Task: estimate the DFT (LDA) result for a (110) slab of IrNi3CuAl5 (P4mm) (8.2 Å thick layer).
Answer: DOS within ~0.2 eV of EF 0.458 states/eV per atom

Q: What does PET-OMat-S (machine-learned potential) give for TiNb2Si6 (C222)?
A: The G_VRH is 117.3 GPa, the VRH Young's modulus is 283.1 GPa, the ν (Hill average) is 0.207, the aggregate compressional wave velocity VP is 7.904 km/s, the polycrystalline transverse sound velocity is 4.804 km/s and the Debye temperature ΘD from the average sound velocity is 646.5 K.

Q: What does DFT-r2SCAN give for a Pt dopant on a Rh site (Pt_Rh) (site 1 of 3) in La2Rh5B4 (Fmmm) (site fraction 1/15)?
A: The DOS within ~0.4 eV of EF is 0.362 states/eV per atom.

Q: What does DFT-PBEsol give for Ti substituting for W (14-fold site) in W (Pm-3n) (3.12% Ti)?
A: The DOS within ~0.4 eV of EF is 0.451 states/eV per atom.

Task: estimate the rVV10 result for PbGeSn2Se3Te (Amm2) (remark: doubtful).
Answer: CBM effective mass 0.23 m_e

Q: What does DFT-PBEsol give for a Na dopant on a Zr site (Na_Zr) (site 1 of 2) in Zr4TiC5 (C2/m) (site fraction 1/12)?
A: The DOS within ~0.4 eV of EF is 0.306 states/eV per atom.

Q: What does HSE12 give for the (110) surface of Nb4Mo3Cr (P4/mmm) (9.0 Å film)?
A: The WF is 4.5 eV.

Q: What does DFT-PBEsol give for a neutral Si-site vacancy (V_Si) in Y3AuAl3Si2 (P31m) (periodic cell with 27 atoms)?
A: The DOS within ~0.4 eV of EF is 0.454 states/eV per atom.

Task: estimate the DFT-PBEsol result for a (11-20) slab of NbMoN (P3m1) (6.2 Å thick layer).
Answer: WF 3.8 eV

Q: What does DFT-HSE06 give for a (110) slab of TaIr (P4/mmm) (6.0 Å thick layer)?
A: The calculated E_gap is 0.0 eV.

Q: What does DFT-r2SCAN give for a neutral Mg vacancy (site 3 of 5) in Mg15Si (P-6m2) (48-atom cell)?
A: The average outward displacement of the defect's nearest neighbors is -0.028 Å and the maximum host-atom displacement is 0.060 Å.

Task: estimate the DFT-PBEsol result for Ti2Os3RuSi2 (Pn-3m).
Answer: enthalpy of formation -0.7 eV/atom